DFT results

We ran HSEsol on VPd11 [Cmmm] and found that its computed electronic band gap is 0.0 eV.